- CsNiCuH6 in P312: r²SCAN shifted to the HSE06 gap direct-transition absorption coefficient α(589 nm) 6.0 per μm
- tetragonal yttrium rhodium telluride Y5Rh2Te in I4/mcm, #140: DFT (r2SCAN) electron population outside the atomic regions per formula unit 0.09
- Ti2Mn2Ir2GaAl in C222, 193Ir Mössbauer spectrum: DFT (r2SCAN) quadrupolar splitting for Ir -0.40 mm/s, electric field gradient (EFG) Vzz at iridium nuclei -2.50 ×10²¹ V/m², asymmetry parameter of the electric field gradient at Ir 0.40
- tetragonal Hf4MnCu intermetallic in P4/mmm, #123: DFT (r2SCAN) TC 607 K, T_ord (mean field) 787 K, Curie–Weiss temperature 787 K, energy width of the spin-wave spectrum 154 meV
- V4WFe in P4/mmm: r²SCAN+SOC magnetocrystalline anisotropy coefficient 0.42 MJ/m³, MAE 0.071 meV per magnetic atom
- monoclinic ZrO2, Ge(Zr)–Si(Zr) complex: hybrid DFT (HSE06) (remark: some electrons of Ge_Zr–Si_Zr(-4) may be the host's own; a level of Ge_Zr–Si_Zr may be missing) metastable (-3/-4) defect level above the top of the valence band 5.15 eV, metastable (-3/-4) defect level below the bottom of the conduction band 0.13 eV
- cubic TiFeNiGa intermetallic in F-43m, #216: r²SCAN+SOC orbital moment of Fe for c-axis magnetisation 0.028 μ_B, Fe orbital magnetic moment (spin quantization axis along a) 0.030 μ_B
- rhombohedral BaMg4AuZn2 intermetallic in R-3m, #166, recoil-free γ-ray resonance absorption by gold-197: DFT (r2SCAN) quadrupolar splitting for Au 0.92 mm/s, electric field gradient (EFG) Vzz at gold nuclei 8.68 ×10²¹ V/m², asymmetry parameter of the electric field gradient at Au 0.00